* B2 Cu5 Pd5 (F4̄3m): BEEF-vdW mean density of states in a window of roughly ±0.4 eV centred on EF 0.309 states/eV per atom
* MnRu2As (P4/mmm), neutral As vacancy, 32-atom cell: PBEsol+DMFT highest long-lived on-site d-electron moment in the paramagnetic (PM) phase 3.465 μB, maximum short-time (τ = 0) d-shell moment 3.655 μB
* Hg4 Mg1 S8 Zn3 (P3m1), neutral S vacancy (V_S) (site 2 of 8), 48-atom cell, from the pure elements: DFT-PBEsol ΔEf 2.49 eV
* Fe1 Pt3 (P6₃/mmc), (101̄0) surface, 9.5 Å film: PBEsol+DMFT highest long-lived on-site d-electron moment in the paramagnetic (PM) phase 2.966 μB, maximum short-time (τ = 0) d-shell moment 3.100 μB
* LaIr2Ga2 (P4/nmm): DFT-PBEsol mean density of states in a window of roughly ±0.2 eV centred on EF 0.471 states/eV per atom
* VPd (P4/mmm), (110) surface, 7.5 Å film: PBEsol+SOC mean density of states in a window of roughly ±0.2 eV centred on EF 1.320 states/eV per atom, largest atomic spin magnetic moment 1.445 μB, maximum absolute local orbital moment 0.021 μB
* Ba2 Se1 Te1 (Pmmn), (010) surface, 10.2 Å film: DFT-r2SCAN calculated Eg^dir 2.076 eV
* Cl6 Ir1 Li2 (R3̄), atomically thin sheet, 1 layer: DFT-HSE06 ionization energy 7.97 eV
* Ag1 Mn1 Zn1 (P4/nmm), neutral Zn vacancy (V_Zn), 24-atom cell: DFT-HSE06 mean density of states in a window of roughly ±0.4 eV centred on EF 0.282 states/eV per atom, spin polarization near EF -25.59 %, total magnetization of the cell 29.72 μB, largest atomic spin magnetic moment 3.832 μB
* As2 S1 Se2 (R3̄m), atomically thin sheet, 2 layers: PBEsol+D3(BJ) ionization energy 5.10 eV
* Co1 Fe1 Ni3 (Cmcm), (001) surface, 5.2 Å film: DFT-HSE06 (remark: doubtful: the cells may be in different spin or electronic states, so their differences needn't come from the stated change) mean density of states in a window of roughly ±0.2 eV centred on EF 0.175 states/eV per atom, spin polarization near EF 50.10 %, largest atomic spin magnetic moment 3.383 μB
* Au5Sn2Sb2 (C2/m), (010) surface, 6.7 Å film: DFT-r2SCAN mean density of states in a window of roughly ±0.2 eV centred on EF 0.463 states/eV per atom